Computed values

Formula	Symmetry	System	Functional	Remark	Result
amorphous Al2O3 surface with an OH density of 7.2 nm⁻²	-	tricarbonyl(trimethylenemethane)ruthenium adsorbed on a full inhibitor layer of aniline (bound by aniline + OH* → C6H6N* + H2O; 4.5 per nm²), surface cell area 1.11 nm²	HSE06-D3(BJ)//r²SCAN+rVV10	not checked against measurements; one patch of a glass that a learned potential made; the slab has a lower form	energy of molecular adsorption, with negative values meaning bound -0.50 eV
non-crystalline Ga-Zn oxide of metal composition Ga:Zn = 1:1	-	O atom (bonded to 2 Ga and 1 Zn; 1.46 Å from the defect) at interstitial H (charge +1; as a hydroxyl; nearest metals Ga at 2.3 Å, Zn at 2.3 Å, Ga at 2.4 Å, Ga at 2.6 Å and Zn at 2.8 Å)	HSE06 on r²SCAN geometries	such values missed their lab check; a learned potential made the glass	¹⁷O NMR quadrupolar coupling parameter C_Q -3.78 MHz
baddeleyite-type hafnium dioxide	-	beryllium substituting for hafnium, 1E20 defects/cm3 of charge -2, Be shifted off its lattice site (interstitial-like, adjacent vacancy), no phonon scattering by carriers, direction-averaged	HSE06 (partly with r²SCAN force constants) + T-matrix and Boltzmann transport	the same calculation in r2SCAN missed its lab check on dopants that give free carriers; the defect's scattering is probably a little low; the host's anharmonic force constants fit less well than usual	300 K lattice thermal conductivity with phonon MFPs boundary-limited to 20 nm 4.50 W/m-K; 300 K lattice thermal conductivity with phonon MFPs boundary-limited to 100 nm 6.48 W/m-K; 300 K lattice thermal conductivity with phonon MFPs boundary-limited to 1000 nm 8.76 W/m-K
dissociation of adsorbed CH3NC(CH3)O into adsorbed CH3C(O)NCH2 and H on Ni(111)	-	-	rev-vdW-DF2	this method missed its lab check	activation barrier relative to the adsorbed reactant 0.67 eV
TiTaN2	I41/amd	Ni migration by the vacancy mechanism, an ordered alloy, on N's site, paired with a vacancy of N	r²SCAN	-	net Bader charge of the Ni atom in the transition state -1.53 e; magnetic moment of Ni at the transition state 0.0 Bohr magnetons; relaxation volume at the saddle point 11.8 Å^3; closest Ni-Ti contact in the saddle-point configuration 2.23 Å; closest Ni-Ta contact in the saddle-point configuration 2.29 Å
intrinsic (111) stacking fault in compositionally disordered zinc-blende Ga0.5Al0.5P	-	segregation not included	PBEsol on r²SCAN geometries	the same calculation in r2SCAN missed its lab check	specific fault energy 23.8 mJ/m²
a shorted capacitor of tetragonal (P4mm) PbTiO3 (001) between Ir(001) electrodes	-	17 cation planes thick, ending in TiO2, fcc Ir strained to fit the film, abrupt single-domain model	LDA on r²SCAN+rVV10 geometries	the same calculation in r2SCAN+rVV10 missed its lab check; carriers spilled into the film in r2SCAN+rVV10, so barriers and fields reflect a pinned band edge, not the interface; includes any change in the interface's bonding	n-type SBH difference between polarization states (away from minus toward the electrode) 0.69 eV
bare Ru(0001)	-	reaction Si(OH)(OtBu)3 → Si(OtBu)3* + OH* (Si(OH)(OtBu)3 = tris(tert-butoxy)(hydroxy)silane), 1.01 nm² cell	RPBE//r²SCAN+rVV10	r2SCAN+rVV10 missed its lab check on barriers; a lower path may exist; crowded by its periodic images	activation energy from the adsorbed state 1.91 eV; E_TS relative to the separated reactants 2.56 eV
bare Co(0001) surface	-	3-hexyne adsorbed, surface cell area 0.84 nm²	r²SCAN+rVV10	-	energy of molecular adsorption, with negative values meaning bound -3.16 eV
free-standing rutile (P42/mnm) GeO2(110) slab with 4 cation layers	-	2×1 slab model with a 36 Å² cross section, 2 H2O added to each of its two faces	one-shot HSE06 on r²SCAN+rVV10 orbitals and geometries	not checked against measurements; sensitive to the arrangement of H; the k-mesh can miss a band edge	electron affinity E_vac − E_C (bulk E_C, avg. of both faces) 4.21 eV
atomic F adsorbed on hydroxylated rutile SnO2(110), with 4.7 terminal OH and 4.7 bridging OH per nm²	-	coverage 0.78 per nm², reacted: HF (with H from the surface, unbound)	HSE06-D3//r²SCAN+rVV10	not checked against measurements; depends on the slab's thickness; other products may be lower	energy change on reactive adsorption of the gas-phase molecule (negative if exothermic) -1.19 eV
amorphous In-Ga oxide (In:Ga = 3:1)	-	O atom (bonded to 3 In and 1 Ga at 1.92 to 2.33 Å), defect-free, quenched sample 1	r²SCAN	such values missed their lab check; a learned potential made the glass	¹⁷O NMR quadrupolar coupling parameter C_Q 0.97 MHz; EFG asymmetry parameter η 0.65
hydroxylated monoclinic ZrO2(-111), with 4.5 bridging OH per nm², carrying the product of O-H* + Ru(tmm)(CO)3 → O-Ru(CO)3(tmm·H)*	-	reaction Ru(CO)3(tmm·H)* + H2 → RuH(CO)3* + tmm·H2, 1.33 nm² surface unit cell, gas-phase pressure of 10 Pa	transition-state theory on ωB97M-V//r²SCAN+rVV10	not checked against measurements; with estimated vibrations	log10 of the rate constant from the adsorbed state in s⁻¹ at 250 °C -2.2
HfSiO4 (amorphous)	-	one H2 molecule, at the bottleneck of one simulation cell, within a ring of 4 Hf, 2 Si and 6 O, centered 2 Å from the nearest atom of the unperturbed glass, shortest contact H···O 2.10 Å	rev-vdW-DF2 on r²SCAN+rVV10 geometries	not checked against measurements; a learned potential made the glass	bottleneck energy of the easiest permeation path through the glass, relative to the permeant in vacuum 0.47 eV; activation energy for diffusion, from the most stable site to the top of the easiest path through the glass 0.66 eV
Zr in place of Hf at the 180° domain wall on (010) in polar orthorhombic (Pca21) HfO2	-	with the tetragonal pattern kept and the polar layers in register, charge 0, defect at (0, 0, 0) of the non-polar parent's cell, one defect per 53 Å² of wall, wall moving with oxygen staying in its cation tetrahedron	r²SCAN+rVV10	not checked against measurements	energy barrier for the domain wall to step through the defect in the easier direction 0.213 eV; barrier to the wall stepping through the defect in the less favorable direction 0.247 eV; maximum cumulative energy rise as the domain wall passes the defect, easier direction 0.293 eV; highest overall energy barrier for domain-wall motion past the defect in the harder direction 0.297 eV; clean-wall barrier for an equal wall area 0.264 eV
Si(001)-2×1 surface without adsorbates	-	band of the bend of GeH bonded to three Si (2 modes per cell) at the reacting site after the step SiH2Cl2(g) → SiHCl2* + H* (at neighbouring atoms of two dimers in one row (bare Ge and bare Ge)), 2.4 nm² surface cell	PBEsol	the product may have lower forms	intensity-weighted average harmonic wavenumber 542 cm-1
tantalum trialuminide (Al3Ta)	I4/mmm	jump of one host Al atom into a neighboring Al vacancy, D0_22 phase, 2.86 Å hop of Al from Wyckoff position 2b to Wyckoff position 4d, jump vector (0, -0.5, 0.25) in fractional coordinates	RPBE + a wind-force scattering model	the same calculation in r2SCAN missed its lab check; may be far off, as the crystal has few carriers; the calculated sign isn't robust; its sign is often wrong in transition metals	wind effective valence times resistivity, K, with the current parallel to the atomic jump (negative sign for a wind force along the electron flow) -22 μΩ·cm
gaseous PtBr3⁻	-	singlet, anion of: platinum tribromide	ωB97M-V//ωB97X-D3(BJ)	-	relative electronic energy of the triplet (singlet = 0) 0.37 eV
α-quartz SiO2(0001) surface with 9.7 geminal OH groups per nm²	-	etch step (*O)2SiF2 + CHF3(g) → (*O)SiF3 + *OCHF2 (CHF3 breaking the Si-O back bond), cell area 1.44 nm²	transition-state theory on HSE06-D3(BJ)//r²SCAN+rVV10 with a CCSD(T) cluster correction	r2SCAN+rVV10 missed its lab check on barriers	decadic logarithm of the barrier-crossing frequency per vacant site in s⁻¹ from the gas at 1 Torr and 25 °C -50.6; decadic logarithm of the barrier-crossing frequency per vacant site in s⁻¹ from the gas at 1 Torr and 250 °C -28.8; decadic logarithm of the barrier-crossing frequency per vacant site in s⁻¹ from the gas at 1 Torr and 600 °C -17.0; log base 10 of the per-second reaction rate constant of the adsorbed species at 25 °C -44.5; log base 10 of the per-second reaction rate constant of the adsorbed species at 250 °C -21.1; log base 10 of the per-second reaction rate constant of the adsorbed species at 600 °C -8.6
the aqueous cleavage of the Si-O bond of Si(OH)2(O⁻)-OSiH3 (a cluster model of SiO2 in an alkali) by F⁻	-	3 further explicit waters, etchant at 1 mol/L, associative path	r²SCAN-D4/SMD//B3LYP-D4	this method missed its lab check; continuum solvation is poor at so high a charge	Δ‡G at 25 °C (greatest increase from the reactants or any preceding local minimum) 50.2 kJ/mol; decadic logarithm of the Eyring–Polanyi rate per bond in s⁻¹ at 25 °C with etchant at 1 mol dm⁻³ 4.0
AlN(0001) surface (3/4 ML NH2 + 1/4 ML NH3 atop Al) bearing N-MoO2Cl* formed from N-H* and MoO2Cl2 with release of HCl	-	H2 adsorbed, 1.00 nm² surface unit cell, gas-phase pressure of 10 Pa	transition-state theory on optB88-vdW//r²SCAN+rVV10	not checked against measurements; the polar slab has an unscreened field; the precursor's own reaction is doubtful; the reference surface relaxed to a lower form	log10 of the equilibrium site occupancy (fraction of sites) by the intact molecule at 250 °C, neglecting reactions -7.1
Si(NH2)2⁺ + H + 2e⁻ channel in electron ionization of gaseous SiH(NH2)2	-	-	r²SCAN-D4//ωB97X-D3(BJ)	not checked against measurements	thermochemical reaction threshold ΔE(0 K) 9.87 eV
CH3CC adsorbed on the (010) surface of ScSi with mixed Sc/Si termination (lattice parameters c < a < b)	-	-	RPBE//rev-vdW-DF2	the same calculation in rev-vdW-DF2 missed its lab check	formation energy w.r.t. CH4(g) + H2(g) 4.23 eV
gaseous MnO(OH)⁺	-	quartet, cation of: hydroxooxomanganese	ωB97X-D3(BJ)	-	energy of zero-point vibrations 0.405 eV
amorphous multicomponent oxide with In, Ga and Zn cations in a mole ratio of 1:1:4	-	In atom (with a share of the trapped electrons; neighbours O at 2.06, 2.06, 2.12 and 2.23 Å; nearest metal Zn at 2.82 Å; 1.92 Å from the defect) at an O vacancy (charge 0; the missing O was bonded to 1 In and 3 Zn; nearest metals Zn at 1.5 Å, Zn at 1.7 Å, In at 1.9 Å, Zn at 2.5 Å and Zn at 3.6 Å)	LAK ΔSCF on r²SCAN geometries	not checked against measurements; a learned potential made the glass	In 3d BE shift vs. mean In BE of the defect-free film -0.43 eV
tetragonal (P42/nmc) ZrO2 with Nd on 6.25% of the cation sites and compensating vacancies on 1.56% of the O sites	-	stress-free, one quasi-random Zr30Nd2O63 cell	r²SCAN	the same calculation in r2SCAN+rVV10 missed its lab check; the cell is held, and may deform if free	mean static dielectric constant at fixed strain 50.8; smallest principal value of ε_r^S (static) 22.0; intermediate principal static dielectric constant at constant strain 59.8; largest eigenvalue of the static dielectric tensor at fixed strain 70.7
bare W(110) surface	-	reaction MoCl5 → MoCl4* + Cl* at a full inhibitor layer of 1-hexyne (bound by BuCCH → C6H9* + ½ H2; 5.4 per nm²), less one molecule per cell,, 1.48 nm² surface unit cell, gas-phase pressure of 10 Pa	transition-state theory on r²SCAN+rVV10	not checked against measurements; an unconfirmed saddle; other bonds change too; the adsorbed precursor is ionized, so this holds only at about one per cell; the inhibitors move aside, over an unknown barrier; the product can fall back, so it assumes a further step that takes 1 s; the top may be a constrained point on the way into the layer; with estimated vibrations	log10 of the net turnover frequency in s⁻¹ at 250 °C, neglecting competing reactions -5.1; log10 of the net turnover frequency in s⁻¹ at 400 °C, neglecting competing reactions -7.1; log10 of the net turnover frequency in s⁻¹ at 550 °C, neglecting competing reactions -8.3
the gas-phase dissociation GeEtCl2⁺ → GeCl2 + C2H5⁺	-	-	ωB97M-V//ωB97X-D3(BJ)	not checked against measurements	ΔE_diss(0 K) 1.58 eV
the aqueous reaction CH3C(O)OOH + SiH(OH)2(SiH3) → CH3COOH + Si(OH)3(SiH3)	-	undissociated molecules at 1 mol/L in pure water, no explicit solvent	r²SCAN-D4/SMD//B3LYP-D4	checked against only a few measurements	Gibbs free energy of reaction at 25 °C -441.3 kJ/mol
Si4O5N2/Si(001) stack	-	Si atom (bonded to 1 O at 1.63 Å and 3 Si at 2.31 to 2.35 Å; bonded to the added O; 1.1 Å into the Si from the interface) at a Si dangling bond (backed by three Si, a model of the Pb1 centre) with added OH (charge 0; 0.1 Å into the amorphous Si4O5N2 from the interface) in a stack	PBEsol ΔSCF on HSE06 geometries	atoms' shifts narrowly missed their lab check; one small model of the interface; the frozen core made Si's shifts 12% too large in test molecules	Si 2p binding energy shift with respect to the same atom without the defect 0.52 eV; Si 2p initial-state shift referenced to the same atom without the defect 0.42 eV; final-state contribution to the Si 2p core-level shift relative to the same atom without the defect 0.10 eV
the Σ9 (221)[1-10] symmetric tilt grain boundary in fcc Rh	-	-	r²SCAN + Landauer transport	this method missed its lab check	Sharvin-corrected specific resistance 0.407 fΩ m²; electron reflection coefficient R (mean) 47.9 %; areal Landauer conductance 1.177 ×10¹⁵ S/m²
the gas-phase ion-pair formation e⁻ + CFI3 → CFI2⁺ + I⁻ + e⁻	-	-	ωB97M-V//ωB97X-D3(BJ)	not checked against measurements	thermochemical reaction threshold ΔE(0 K) 6.50 eV